Q: What does PBE0@PBE give for the lanthanum yttrium oxide (11-20) surface (P3m1) (7.6 Å thin film)?
A: The computed lowest direct bandgap is 5.287 eV.

Task: estimate the DFT (r2SCAN) result for C-site P (P(C)) (site 3 of 10) in TiSiC2 (Cm) (substituted fraction x = 1/20).
Answer: lattice parameter a 26.88 Å, lattice constant b 3.211 Å, cell length c 5.590 Å, ⟨dNN⟩ (dopant site, 4-fold coordination) 2.257 Å and per-atom volume change ΔV/V0 2.765 %

Task: estimate the DFT-LDA result for a sheet of ordered InSe0.5S0.5 (P21/m) (1L).
Answer: ionisation energy 5.8 eV

Task: estimate the DFT (PBEsol) result for Pd (Fm-3m) (remark: doubtful).
Answer: average DOS within approximately ±0.4 eV of the Fermi level 1.651 states/eV per atom

Q: What does SevenNet-0 (machine-learned potential) give for a neutral O vacancy (site 3 of 4) in HfZrO4 (Pmmn) (48-atom cell, from the pure elements)?
A: The defect formation energy is 5.2 eV.

Task: estimate the WC result for the In2NP (11-20) surface (P3m1) (9.5 Å thin film).
Answer: electron affinity (EA) 4.7 eV

Task: estimate the DFT (PBEsol) result for Si-site Sb (Sb(Si)) in zinc silicate phase II (substituted fraction x = 1/4).
Answer: substitutional energy 6.2 eV

Task: estimate the DFT (PBEsol) result for the beta-copper gallium oxide (1 0 0) surface (10.7 Å thin film).
Answer: avg. NN distance rNN 1.857 Å, slab thickness between the outermost nuclei 8.873 Å and minimum nearest-neighbour distance 1.801 Å